## YMg$_3$AsP$_2$ (space group C2/m)
r²SCAN+rVV10 results
density: 3.15 g/cc
E$_{hull}$ (compound itself excluded from the hull): 93 meV/atom
cohesive energy: 3.86 eV per atom